elementary step Rh(C2H5)F5* + * → RhF5* + C2H5* on Rh(111) by rev-vdW-DF2 (remark: a much lower path may exist) → Rh-C distance in the transition state (breaking bond) 2.50 Å, magnitude of the transition state's imaginary frequency (rigid slab) 73 cm-1, net Bader charge on the adsorbate in the transition state -1.25 e, zero-point correction to the forward barrier -0.10 eV